Crystal, Space group, Functional, States at the Fermi level [per eV per atom]
MgGa2, Pbam, DFT (r2SCAN), 0.26
Y4PdPt5, C2/m, DFT (r2SCAN), 0.50
Sc3Zn2Ga, P-3m1, DFT (r2SCAN), 0.74
Ca2Ir7Al12, P-6, DFT (r2SCAN), 0.33
Y12Ga9Ge11, Amm2, DFT (r2SCAN), 0.28
SrMoO3, P4/mmm, r2SCAN+U, 0.14
Pd3Cd2In, Cmmm, DFT (r2SCAN), 0.35
HfVFe, Imma, DFT (r2SCAN), 0.61
CaY2In2, P4/mbm, DFT (r2SCAN), 0.55
Ca4Ag2In, P63/mmc, DFT (r2SCAN), 0.68
AgIn, P-6m2, DFT (r2SCAN), 0.27
CaAg3, Pmmn, DFT (r2SCAN), 0.34
MgNi2RhC, P4/mmm, DFT (r2SCAN), 0.58
ordered BaMg1.5Cd0.5, P63/mmc, DFT (r2SCAN), 0.80
Ba6H8S, R-3, DFT (r2SCAN), 0.11
Dy6Co2Ga, Immm, DFT (r2SCAN), 0.58
LaMnC2, Amm2, DFT (r2SCAN), 0.23
Mg4In3Ga2, C2/m, DFT (r2SCAN), 0.30
PdPtCu2, Fm-3m, DFT (r2SCAN), 0.96
MgCo3Si7, R-3c, DFT (r2SCAN), 0.27
ordered La3In0.5Ga0.5, P4/mmm, DFT (r2SCAN), 1.29
Sc5Mg2Pd2Ga, P4/mbm, DFT (r2SCAN), 0.79
Ag4In2Ga5, Immm, DFT (r2SCAN), 0.30
La2Au3InGe4, P-4m2, DFT (r2SCAN), 0.30